First-principles data

r2SCAN gives HfCuTlSe3 (space group Cmcm) a theoretical minimum direct band gap with spin-orbit coupling of 0.71 eV.
r2SCAN+rVV10 gives AuK4HCl2 (space group P2/m) a theoretical minimum direct band gap with spin-orbit coupling of 2.80 eV.
r2SCAN+rVV10 predicts that SnCs4S4 (space group P42/nmc) has a theoretical minimum direct band gap with spin-orbit coupling of 2.83 eV.
r2SCAN predicts that Cs3B12Cl12I (space group R-3m) has a theoretical minimum direct band gap with spin-orbit coupling of 2.47 eV.